First-principles data

With r2SCAN+SOC, we obtain for MoAl<sub>5</sub> in P6<sub>3</sub>22, no. 182 a near-Fermi-level density of states (DOS, window half-width ≈ 0.4 eV) of 0.187 states/eV per atom.
With HSE06+D3, we obtain for an indium substitutional on selenium (InSe) in SeO<sub>2</sub> in P2<sub>1</sub>2<sub>1</sub>2<sub>1</sub>, no. 19 (on 1 of 8 sublattice sites) a theoretical largest E<sub>g</sub> near the Fermi energy of 2.478 eV, a theoretical electronic gap between occupied and empty levels of 1.461 eV, a total spin moment per cell of 1 μ_B and a largest on-site spin moment of 0.218 μ_B.
Calculations on neutral cobalt on the uranium site (CoU) in UCoAs<sub>2</sub> in P4/nmm, no. 129 (32-atom simulation cell) with DFT-PBEsol (remark: doubtful) yield a near-Fermi-level density of states (DOS, window half-width ≈ 0.4 eV) of 1.423 states/eV per atom, a spin polarization P close to the Fermi level of 13.50 %, a total spin moment per cell of 8.596 μ_B and a largest on-site spin moment of 1.304 μ_B.
With DFT-HSE06, we obtain for a germanium substitutional on silicon (GeSi) in CaLaGaSi in Amm2, no. 38 (on 1 of 7 sublattice sites) a near-Fermi-level density of states (DOS, window half-width ≈ 0.4 eV) of 0.367 states/eV per atom.
With DFT-r2SCAN, we obtain for SrAg<sub>5</sub>Se<sub>4</sub> in Immm, no. 71 a ΔH<sub>f</sub> of -0.5 eV atom⁻¹.
Calculations on a palladium substitutional on silver (PdAg) (next to 4 Ag, 5 Co and 3 Cu) in Co<sub>2</sub>Ag<sub>2</sub>Cu<sub>3</sub> in Cm, no. 8 (on 1 of 10 sublattice sites) with DFT-HSE06 (remark: doubtful: the cells may be in different spin or electronic states, so their differences needn't come from the stated change) yield a spin polarization P close to the Fermi level of -22.42 %, a total spin moment per cell of 19.94 μ_B and a largest on-site spin moment of 2.265 μ_B.
Calculations on CrIrGa<sub>2</sub>(110) in Fm-3m, no. 225 (10.7 Å thick film) with PET-OMat-S (machine-learned potential) yield an E<sub>surf</sub> of 1.0 J m⁻².
With MACE-MPA-0 (machine-learned potential), we obtain for Cu<sub>2</sub>HgSnSe<sub>3</sub>S in Cm, no. 8 an atomic volume of 25 Å^3/atom.
With HISS, we obtain for the (110) surface of Y2ZnAl in Fm-3m (7.5 Å film) (remark: doubtful: it includes the strain energy of another functional's geometry) an E<sub>surf</sub> of 1.2 J m⁻².
Calculations on neutral copper on the ruthenium site (CuRu) in Ru<sub>2</sub>NiCu in P4/mmm, no. 123 (36-atom simulation cell, with respect to the elemental phases) with MACE-MPA-0 (machine-learned potential) yield an E<sub>f</sub> of -0.5 eV.
Calculations on Au<sub>2</sub>CuAgS<sub>8</sub> in P2, no. 3 with PET-OMat-S (machine-learned potential) yield a Debye temperature from elastic constants of 223.9 K.
Calculations on Pb4Sn4S2TeSe5 in Pm with vdW-DF3-opt1 yield an atomic volume of 28 Å^3/atom.
With DFT-HSE06, we obtain for ScAgF<sub>4</sub> in P2<sub>1</sub>/c, no. 14 a theoretical minimum direct energy gap of 4.353 eV.
With EV93, we obtain for Cu5AlZnGa in Fmm2 a near-Fermi-level density of states (DOS, window half-width ≈ 0.4 eV) of 0.225 states/eV per atom.
Calculations on Zr2Ag2Si3Ge in P-4m2 with PET-OMAD-S (machine-learned potential) yield an atomic volume of 17 Å^3/atom.
With DFT-PBEsol, we obtain for a neutral indium vacancy (VIn) (4-fold site) in ScPd<sub>2</sub>In<sub>7</sub> in I4/mmm, no. 139 (30-atom simulation cell, with respect to the elemental phases) an E<sub>f</sub> of 1.3 eV.
Calculations on a neutral carbon vacancy (VC) (site 4 of 5) in HfZr<sub>3</sub>WC<sub>5</sub> in R3m, no. 160 (30-atom simulation cell, with respect to the elemental phases) with DFT-PBEsol yield an E<sub>f</sub> of -0.3 eV.
Calculations on TiZn<sub>3</sub>(0001) in P6<sub>3</sub>/mmc, no. 194 (4.3 Å thick film) with DFT-r2SCAN yield a near-Fermi-level density of states (DOS, window half-width ≈ 0.2 eV) of 0.690 states/eV per atom.
With DFT-HSE06, we obtain for a bromine substitutional on oxygen (BrO) (6-fold site) in Ca<sub>2</sub>Ga<sub>2</sub>O<sub>5</sub> in Ima2, no. 46 (on 1 of 20 sublattice sites) a theoretical largest E<sub>g</sub> near the Fermi energy of 3.357 eV and a theoretical electronic gap between occupied and empty levels of 0.000 eV.
Calculations on NiSn(10-11) in P6/mmm, no. 191 (8.3 Å thick film) with SevenNet-0 (machine-learned potential) yield an E<sub>surf</sub> of 1.0 J m⁻².
Calculations on Os substituting for Ru in SrRuGe3 in I4mm (1 in 5) with DFT-r2SCAN yield a substitution energy E<sub>sub</sub> of 0.5 eV.
Calculations on FeMoO4Cl in P4/nmm with DFT-HSE06 (remark: not the ground state; doubtful: the k-points may have missed a band edge, or a crossing of bands) yield a theoretical band gap of 3.0 eV.
With DFT-PBEsol, we obtain for AcCuF<sub>6</sub> in R-3m, no. 166 an average electron effective mass of 1.16 mₑ.
Calculations on Ag<sub>3</sub>GaBi<sub>3</sub>S<sub>8</sub> in R-3m, no. 166 with DFT (LDA) yield a near-Fermi-level density of states (DOS, window half-width ≈ 0.4 eV) of 0.291 states/eV per atom.
With DFT-r2SCAN, we obtain for Zr6NbRh5 in Immm a near-Fermi-level density of states (DOS, window half-width ≈ 0.4 eV) of 0.725 states/eV per atom.
Calculations on NiTe(100) in I4/m, no. 87 (13.6 Å thick film) with DFT-r2SCAN yield an E<sub>surf</sub> of 0.6 J m⁻².
With DFT-PBEsol, we obtain for MgRu<sub>2</sub>Ge<sub>2</sub> in I4/mmm, no. 139 a lowest zone-center optical phonon frequency (negative if imaginary) of 118.3 cm-1.
Calculations on Pt<sub>6</sub>Ni<sub>5</sub>P(010) in Immm, no. 71 (10.4 Å thick film) with DFT-r2SCAN yield a work function φ of 5.2 eV.
With DFT-HSE06, we obtain for the (11-20) surface of PdZnF6 in R-3 (5.0 Å film) a theoretical band gap of 3.6 eV.
With OFR2, we obtain for SrPd<sub>2</sub>As<sub>2</sub>P<sub>2</sub> in Immm, no. 71 a theoretical band gap of 0.0 eV.
Calculations on Zr<sub>4</sub>Ta<sub>2</sub>Si<sub>3</sub>C<sub>2</sub> in C2, no. 5 with AM05 (remark: doubtful: it includes the strain energy of another functional's geometry) yield a ΔH<sub>f</sub> of -0.4 eV atom⁻¹.
Calculations on a cadmium substitutional on aluminum (CdAl) in ordered In<sub>0.5</sub>Al<sub>0.5</sub>P<sub>0.5</sub>As<sub>0.5</sub> in P-4m2, no. 115 (12.5% Cd doping) with DFT-HSE06 yield a theoretical electronic gap between occupied and empty levels of 0.000 eV.